DFT results

At the r²SCAN level, rhombohedral Sc<sub>4</sub>Co<sub>2</sub>Ni (space group R-3m) shows a N(E<sub>F</sub>) of 0.55 per eV per atom.
At the r²SCAN level, tetragonal Ti<sub>4</sub>VH<sub>10</sub> (space group I4/m) shows a N(E<sub>F</sub>) of 0.42 per eV per atom.
According to r²SCAN+rVV10, monoclinic AuGaTe<sub>4</sub> (space group C2/m) has a N(E<sub>F</sub>) of 0.35 per eV per atom.
According to r²SCAN, tetragonal Pd<sub>4</sub>CuZn<sub>5</sub> (space group P4/mmm) has a N(E<sub>F</sub>) of 0.23 per eV per atom.
According to r²SCAN, UFe2Ni (space group P4/mmm) has a N(E<sub>F</sub>) of 0.83 per eV per atom.
According to r²SCAN, Sc5PSe5 (space group C2/m) has a N(E<sub>F</sub>) of 0.34 per eV per atom.
According to r²SCAN, rhombohedral Sm<sub>3</sub>Rh<sub>2</sub> (space group R-3) has a N(E<sub>F</sub>) of 0.60 per eV per atom.
At the r²SCAN level, cubic Ca<sub>2</sub>ZnGa (space group Fm-3m) shows a N(E<sub>F</sub>) of 0.48 per eV per atom.